DFT results

formula	system	theory	Ek of GaCl normal to the surface (t = 21.09 fs) [eV]	Ek of GaCl normal to the surface (t = 42.07 fs) [eV]	Ek of GaCl normal to the surface (t = 66.58 fs) [eV]	Ek of GaCl normal to the surface (t = 102.31 fs) [eV]	Ek of GaCl normal to the surface (t = 151.43 fs) [eV]	Ek of GaCl normal to the surface (t = 205.01 fs) [eV]
(110) surface of GaAs, initially bare, with 5.9 chlorine atoms added per square nanometer	recoil ejection of GaCl from the surface, outward normal recoil of the entire GaCl group, E = 4.296 eV (2 Ga-As + 1 Ga-Cl bonds to the substrate, Ga depth 1.95 Å from the topmost atom), 1.35 nm² lateral cell, 0 K, 1 trajectory	r²SCAN molecular dynamics	3.61	2.43	1.40	0.75	0.53	0.46